Within PBE+D3(BJ), MoWSe4 (P-3m1) is found to have a lattice constant a of 3.279 Å, a lattice constant c of 25.52 Å, a density of 8.325 g/cm³, a mean distance to the nearest neighbour of 2.532 Å, a shortest distance from Se to its first shell of neighbours of 2.528 Å and a longest distance from Se to its first shell of neighbours of 2.536 Å.
Within GGA-PBEsol, Pt3NiSi4 (Cmc2_1) is found to have a lattice constant a of 7.054 Å, a lattice constant b of 11.74 Å, a lattice constant c of 5.477 Å, a density of 11.07 g/cm³, a mean distance to the nearest neighbour of 2.365 Å and a shortest distance from Ni to its first shell of neighbours of 2.342 Å.
In experiments on Er3Co11B4 (P6/mmm), a = 5.022, c = 9.845 Å (Ce3Co11B4 type, 298 K). Within GGA-PBE, Er3Co11B4 (P6/mmm) is found to have a lattice constant a of 5.000 Å and a lattice constant c of 9.719 Å.
Pb2SSe (R-3m) was studied in GGA-PBEsol, where its lattice constant a equals 4.244 Å, its lattice constant c equals 20.79 Å, its density equals 8.071 g/cm³ and its mean distance to the nearest neighbour equals 2.982 Å.